{"formula": "Hf", "sg": "P63/mmc", "case": "Nb on Hf's site at the I2 stacking fault on (0001)", "xc": "r2SCAN meta-GGA", "shortest interatomic distance from Nb at the site adjacent to the fault plane (closest site) [Å]": 3.118, "nearest-neighbor distance of Nb far from the fault [Å]": 3.097, "relaxation volume far from the fault [Å³]": -4.1}